compound; symmetry; functional; result
TcPbBr₆; C2/m; r2SCAN+rVV10; magnitude of the Tc spin magnetic moment with spin-orbit coupling 2.13 μ_B
Pd₂MnTe₃; C2/m; r2SCAN; "magnitude of the Mn spin magnetic moment with spin-orbit coupling 4.02 μ_B; magnitude of the Pd spin magnetic moment with spin-orbit coupling 0.11 μ_B"
Cd₄PbTe₅; Imm2; r2SCAN+rVV10; V/N 36.8 A^3/atom
Cs3Li2ScBr8; P-3m1; r2SCAN+rVV10; "mean Bader effective charge Q_B of Cs 0.86 e; mean Bader effective charge Q_B of Li 0.90 e; mean Bader effective charge Q_B of Sc 1.93 e; mean Bader effective charge Q_B of Br -0.79 e"
MgNa₂F₄; Pbam; r2SCAN shifted to the HSE06 gap; "direct absorption edge (α = 1 μm⁻¹) 8.93 eV; computed optical absorption onset relative to E_g 0.09 eV; direct absorption edge (α = 10 μm⁻¹) 9.35 eV; α_dir(589 nm) 0.00 per μm; limiting efficiency of a 0.5-micrometre-thick solar cell based on the direct absorption spectrum 0.0 %"
In₄Pd₅Zr; P4/mmm; r2SCAN; "CIELAB lightness 77; CIELAB a* 7; CIELAB b* 9; C* (CIELAB color) 11"
MnCuCsCl₅; C2/c; HSE06; "maximum absolute site-projected moment within Mn spheres 4.42 μ_B; maximum absolute site-projected moment within Cu spheres 0.66 μ_B"
BeGeAsP; Cc; r2SCAN; "hole effective mass at 17 degrees from the crystallographic c direction 0.15 m₀; m_h* (∥ b) 0.55 m₀; m_h* (17° from a*) 0.98 m₀"
CuGeIrS₄; Imma; r2SCAN; VB1–VB2 splitting 0.13 eV
Al₂MgSc₃; P4/mmm; r2SCAN; "real part of the dielectric constant at a wavelength of 633 nm -3.5; imaginary relative permittivity (2nk) at 633 nm 25"
GaY₄I₅; C2/m; r2SCAN+rVV10; "Drude plasma energy ħΩ_p 2.15 eV; root-mean-square Fermi velocity 3.59 ×10⁵ m/s; ρ_0λ product 41.0 ×10⁻¹⁶ Ω m²; min. plasma freq. 1.07 eV; ħω_p (max) 3.24 eV; best-axis ρλ 19.2 ×10⁻¹⁶ Ω m²"
Mn₂Zr₂Si₂C; C2/m; r2SCAN; "V_zz at the Zr nucleus -2.07 ×10²¹ V/m²; zirconium electric field gradient (EFG) asymmetry parameter 0.58; modulus of the zirconium nuclear quadrupole coupling e²Qq/h 8.82 MHz; highest-frequency Zr NQR line 2.50 MHz; V_zz at the Mn nucleus -3.47 ×10²¹ V/m²; manganese electric field gradient (EFG) asymmetry parameter 0.70"